DFT results

## Ge(100)-(2×1), with one H on each dimer atom, surface Ge atom (bonded to 3 Ge, and to Ru of the adsorbate; 1.2 Å below the adsorbate-free surface's top heavy atom; one of 2 alike) beside reacted RuO4 (split into GeHO3Ru (with GeH from the slab, on Ge) and O (on Ge)), coverage 0.78 per nm²
r²SCAN+rVV10 results
remark: other products may be lower
lower end of the Ge–Ge bond-length range: 2.45 Å
max. Ge-Ge bond distance: 2.49 Å
Ge–Ru(ads) bond length: 2.53 Å